First-principles data

| compound | system | functional | remark | log10 of the equilibrium fractional coverage by the intact molecule, ignoring reactions (250 °C) |
|---|---|---|---|---|
| bare Ru(0001) | HfCl4 adsorbed on a full inhibitor layer of bis(dimethylamino)dimethylsilane (bound by SiMe2(NMe2)2 → SiC6H17N2* + ½ H2; 1.9 per nm²), less one molecule per cell,, 1.57 nm² cell, gas at 10 Pa | transition-state theory on r2SCAN+rVV10 | not checked against measurements; with estimated vibrations | 0.0 |
| bare W(110) slab | Hf(NO3)4 adsorbed on a full inhibitor layer of (dimethylamino)trimethylsilane (bound by SiMe3(NMe2) → SiC5H14N* + ½ H2; 2.0 per nm²), cell footprint 1.48 nm², gas pressure set to 10 Pa | transition-state theory on optB88-vdW//r2SCAN+rVV10 | not checked against measurements; the adsorbed precursor is ionized, so this holds only at about one per cell; with estimated vibrations | -1.4 |
| clean (100) surface of TiN | (1-ethyl-1,4-cyclohexadiene)(ethylbenzene)ruthenium adsorbed on a full inhibitor layer of bis(dimethylamino)dimethylsilane (bound by SiMe2(NMe2)2 → SiC4H12N* + C2H6N*; 1.1 per nm²), cell footprint 1.78 nm², gas pressure set to 10 Pa | transition-state theory on optB88-vdW//r2SCAN+rVV10 | not checked against measurements; its electronic state is in doubt; with estimated vibrations | -6.7 |
| dehydrated a-SiO2 (1.4 free OH nm⁻², strained and exposed Si) | PH3 adsorbed, cell footprint 1.45 nm², gas pressure set to 10 Pa | transition-state theory on HSE06-D3(BJ)//r2SCAN+rVV10 | not checked against measurements; one patch of a glass that a learned potential made; the slab has a lower form | -5.4 |
| amorphous Si3N4 with 4.3 NH2 and 4.3 NH per nm² | tricarbonyl(trimethylenemethane)ruthenium adsorbed on a full inhibitor layer of butyltrihydroxysilane (bound by Si(nBu)(OH)3 + NH2* → SiC4H11O3* + NH3; 3.4 per nm²), 1.16 nm² cell, gas at 10 Pa | transition-state theory on r2SCAN+rVV10 | not checked against measurements; one patch of a glass that a learned potential made; the slab has a lower form; with estimated vibrations | -9.2 |
| a-Al2O3 (7.2 OH/nm²) | 1,3-dimethylimidazol-2-ylidene adsorbed, cell footprint 1.11 nm², gas pressure set to 10 Pa | transition-state theory on optB88-vdW//r2SCAN+rVV10 | not checked against measurements; one patch of a glass that a learned potential made; the slab has a lower form | 0.0 |
| dimerized Si(100)-(2×1) surface saturated with one H atom per dimer atom | 3-hexyne adsorbed, cell footprint 1.18 nm², gas pressure set to 10 Pa | transition-state theory on ωB97M-V//r2SCAN+rVV10 | not checked against measurements | -8.6 |
| a-HfO2 (6.7 OH/nm²) | H2O adsorbed on a full inhibitor layer of trimethoxy(propyl)silane (bound by Si(nPr)(OMe)3 + H* → SiC5H13O2* + CH4O; 2.5 per nm²), cell footprint 1.19 nm², gas pressure set to 10 Pa | transition-state theory on HSE06-D3(BJ)//r2SCAN+rVV10 | r2SCAN+rVV10 missed its lab check on layers' densities and losses; one patch of a glass that a learned potential made | -6.8 |
| bare Cu(111) slab | HfCl4 adsorbed on a full inhibitor layer of ethanol (bound by EtOH → C2H5O* + ½ H2; 4.7 per nm²), cell footprint 1.48 nm², gas pressure set to 10 Pa | transition-state theory on r2SCAN+rVV10 | not checked against measurements; with estimated vibrations | -9.9 |
| amorphous WO3 with an OH density of 4.1 nm⁻², as a model of native W oxide | MoO2Br2 adsorbed, cell footprint 1.46 nm², gas pressure set to 10 Pa | transition-state theory on rev-vdW-DF2//r2SCAN+rVV10 | not checked against measurements; one patch of a glass that a learned potential made | -8.6 |
| bare Mo(110) | bis(ethylbenzene)molybdenum adsorbed on a full inhibitor layer of trimethoxy(propyl)silane (bound by Si(nPr)(OMe)3 → SiC5H13O2* + CH2O* + ½ H2; 2.0 per nm²), 1.54 nm² cell, gas at 10 Pa | transition-state theory on r2SCAN+rVV10 | not checked against measurements; with estimated vibrations | -7.2 |